DFT results

Ba2La4Ti5O18 in R3m, #160 was studied in r2SCAN, where its mean Bader effective charge QB of Ba equals 1.56 e, its mean Bader effective charge QB of La equals 2.18 e, its mean Bader effective charge QB of Ti equals 2.31 e and its mean Bader effective charge QB of O equals -1.30 e. Within r2SCAN, V4AuGaN2 in P-6m2 is found to have a mean Bader effective charge QB of V of 1.28 e, a mean Bader effective charge QB of Au of -0.92 e, a mean Bader effective charge QB of Ga of -0.69 e and a mean Bader effective charge QB of N of -1.76 e. Within r2SCAN, NaLi2PdF8 in P2/m is found to have a mean Bader effective charge QB of Na of 0.91 e, a mean Bader effective charge QB of Li of 0.92 e, a mean Bader effective charge QB of Pd of 1.92 e and a mean Bader effective charge QB of F of -0.59 e. Within r2SCAN, Sr2Pd2Ag3 in C2/m, #12 is found to have a mean Bader effective charge QB of Sr of 1.34 e, a mean Bader effective charge QB of Pd of -0.92 e and a mean Bader effective charge QB of Ag of -0.28 e. Within r2SCAN, YbNi2H6 in P6/mmm, #191 is found to have a mean Bader effective charge QB of Yb of 1.69 e, a mean Bader effective charge QB of Ni of 0.25 e and a mean Bader effective charge QB of H of -0.36 e. C13H9CuN3O3S2 in P-1, #2 was studied in r2SCAN+rVV10, where its mean Bader effective charge QB of Cu equals 1.15 e, its mean Bader effective charge QB of C equals 0.19 e, its mean Bader effective charge QB of O equals -1.39 e, its mean Bader effective charge QB of N equals -1.35 e, its mean Bader effective charge QB of H equals 0.11 e and its mean Bader effective charge QB of S equals 1.82 e. Within r2SCAN, ScZn2Sn2 in Cmcm is found to have a mean Bader effective charge QB of Sc of 1.43 e, a mean Bader effective charge QB of Zn of -0.12 e and a mean Bader effective charge QB of Sn of -0.60 e. NaV3(PO4)3 in Ima2, #46 was studied in r2SCAN+U, where its mean Bader effective charge QB of Na equals 0.92 e, its mean Bader effective charge QB of V equals 1.90 e, its mean Bader effective charge QB of P equals 3.87 e and its mean Bader effective charge QB of O equals -1.52 e. Within r2SCAN, Ca2PdP2 in C2/m, #12 is found to have a mean Bader effective charge QB of Ca of 1.41 e, a mean Bader effective charge QB of Pd of -0.68 e and a mean Bader effective charge QB of P of -1.07 e. Within r2SCAN, Ta6Nb5 in C2/m, #12 is found to have a mean Bader effective charge QB of Ta of -0.09 e and a mean Bader effective charge QB of Nb of 0.10 e. RbU3O9 in Cmmm, #65 was studied in r2SCAN+U, where its mean Bader effective charge QB of Rb equals 0.93 e, its mean Bader effective charge QB of U equals 3.03 e and its mean Bader effective charge QB of O equals -1.11 e. SrAg4In6 in P-6m2, #187 was studied in r2SCAN, where its mean Bader effective charge QB of Sr equals 1.43 e, its mean Bader effective charge QB of Ag equals -0.54 e and its mean Bader effective charge QB of In equals 0.12 e. K2NpI4Cl2 in C2/m was studied in r2SCAN+U, where its mean Bader effective charge QB of K equals 0.89 e, its mean Bader effective charge QB of Np equals 2.08 e, its mean Bader effective charge QB of I equals -0.62 e and its mean Bader effective charge QB of Cl equals -0.69 e. Within r2SCAN, Hf5TaFe6 in Cmmm, #65 is found to have a mean Bader effective charge QB of Hf of 1.28 e, a mean Bader effective charge QB of Ta of 0.72 e and a mean Bader effective charge QB of Fe of -1.19 e. CaCuGa2 in R-3m was studied in r2SCAN, where its mean Bader effective charge QB of Ca equals 1.39 e, its mean Bader effective charge QB of Cu equals -0.43 e and its mean Bader effective charge QB of Ga equals -0.48 e. YTi3 in P6_3/mmc, #194 was studied in r2SCAN, where its mean Bader effective charge QB of Y equals 1.12 e and its mean Bader effective charge QB of Ti equals -0.37 e. Mg4In3 in I4/mmm, #139 was studied in r2SCAN, where its mean Bader effective charge QB of Mg equals 1.27 e and its mean Bader effective charge QB of In equals -1.67 e. Within r2SCAN, ScPt2Ge in P63/mmc is found to have a mean Bader effective charge QB of Sc of 1.73 e, a mean Bader effective charge QB of Pt of -1.09 e and a mean Bader effective charge QB of Ge of 0.45 e. Ca2MgGa2 in C2/m, #12 was studied in r2SCAN, where its mean Bader effective charge QB of Ca equals 1.33 e, its mean Bader effective charge QB of Mg equals 1.27 e and its mean Bader effective charge QB of Ga equals -1.97 e. Within r2SCAN, Y3InO in I4/mmm is found to have a mean Bader effective charge QB of Y of 1.29 e, a mean Bader effective charge QB of In of -2.24 e and a mean Bader effective charge QB of O of -1.55 e. Within r2SCAN, Ti2CoAg in P4/mmm, #123 is found to have a mean Bader effective charge QB of Ti of 1.17 e, a mean Bader effective charge QB of Co of -1.42 e and a mean Bader effective charge QB of Ag of -0.93 e. Y2In3PaTe6 in C2/m, #12 was studied in r2SCAN+rVV10, where its mean Bader effective charge QB of Y equals 1.79 e, its mean Bader effective charge QB of In equals 0.56 e, its mean Bader effective charge QB of Pa equals 1.77 e and its mean Bader effective charge QB of Te equals -1.17 e. Within r2SCAN, La2PdN in Cmcm, #63 is found to have a mean Bader effective charge QB of La of 1.50 e, a mean Bader effective charge QB of Pd of -1.18 e and a mean Bader effective charge QB of N of -1.82 e. Sr2Cu3As4 in P-4m2, #115 was studied in r2SCAN, where its mean Bader effective charge QB of Sr equals 1.42 e, its mean Bader effective charge QB of Cu equals 0.09 e and its mean Bader effective charge QB of As equals -0.78 e.